Q: What does PBE give for neutral antisite Si on the Ru sublattice (Si_Ru) in B20 ruthenium monosilicide (32-atom cell, Si-rich) (remark: doubtful: it includes the strain energy of another functional's geometry)?
A: The formation energy is 0.87 eV.

Q: What does SCAN give for Zr substituting for Ti (3-fold site) in Ti3C2Ge in P63/mmc (16.7% Zr)?
A: The density of states within about 0.4 eV of the Fermi level is 0.296 states/eV per atom.